## LaPdIn₄ (100) surface (Cmcm)
RPBE results
work function: 3.8 eV

## KPt₄Si₄ (100) surface (I422)
DFT-r2SCAN results
work function: 3.2 eV

## Zr₂SeS₂ (131) surface (C2/m)
DFT-r2SCAN results
work function: 3.9 eV

## CaGa₅ (213̄2) surface (P6/mmm)
DFT (LDA) results
work function: 4.2 eV

## La2Ir2In (C2/c), (010) surface
DFT-r2SCAN results
work function: 3.2 eV

## Ni4SnGe3 (P21/m), (012) surface, no spin
DFT-r2SCAN results
work function: 4.6 eV

## ZrOs2 (P63/mmc), (11-22) surface
DFT-r2SCAN results
work function: 4.4 eV

## YHgIn (101̄1) surface (P6̄2m)
DFT-r2SCAN results
work function: 3.9 eV

## Ti₃O (112̄3) surface (P312)
DFT-r2SCAN results
work function: 3.8 eV

## MgGaAl (100) surface (Pnma)
DFT-r2SCAN results
work function: 3.5 eV

## LaRh₃Ge₂ (112̄1) surface (P6/mmm)
r2SCAN+rVV10 results
work function: 4.2 eV

## Th₂In (001) surface (I4/mcm)
r2SCAN+rVV10 results
work function: 3.9 eV

## Ru₂VIn (102) surface (P4/mmm)
DFT-r2SCAN results
work function: 4.7 eV

## RhCuBe₂ (221) surface (P4/mmm)
DFT-r2SCAN results
work function: 4.5 eV

## Zr2Ta3Si4 (P21/c), (30-2) surface
DFT-r2SCAN results
work function: 4.1 eV

## Li₂Ag₄In₃ (203) surface (C2/m)
DFT-r2SCAN results
work function: 4.0 eV